Calculated properties

Crystal & Space group & Case & Theory & Formation enthalpy [eV] \\
\hline
In$_3$Ga$_5$TeSe$_7$ & No. 156 & neutral missing In atom (site 2 of 3), 48-atom supercell, referenced to the pure elements & MACE-MPA-0+D3(BJ) (machine-learned potential) & 1.86 \\